{"compound": "silicon in place of an molybdenum atom in amorphous MoN", "system": "averaged over the different sites", "method": "PBEsol on r2SCAN geometries", "remark": "not checked against measurements; a learned potential made the glass; some hops don't start from their lowest state; only 1 site gave a value; sites were chosen for an easy hop of the host's atom", "dopant–vacancy pair binding energy, adjacent Mo vacancy, positive if attractive [eV]": 0.76, "activation energy of the vacancy hop relative to that of Mo itself (difference in barriers minus vacancy binding) [eV]": -1.56}
{"compound": "ruthenium in place of an molybdenum atom in amorphous MoN", "system": "averaged over the different sites", "method": "PBEsol on r2SCAN geometries", "remark": "not checked against measurements; a learned potential made the glass; only 2 sites gave a value; sites were chosen for an easy hop of the host's atom", "dopant–vacancy pair binding energy, adjacent Mo vacancy, positive if attractive [eV]": 0.12, "activation energy of the vacancy hop relative to that of Mo itself (difference in barriers minus vacancy binding) [eV]": -0.38}
{"compound": "tantalum in place of an molybdenum atom in amorphous MoN", "system": "averaged over the different sites", "method": "PBEsol on r2SCAN geometries", "remark": "not checked against measurements; a learned potential made the glass; only 2 sites gave a value; sites were chosen for an easy hop of the host's atom", "dopant–vacancy pair binding energy, adjacent Mo vacancy, positive if attractive [eV]": 0.24, "activation energy of the vacancy hop relative to that of Mo itself (difference in barriers minus vacancy binding) [eV]": -0.57}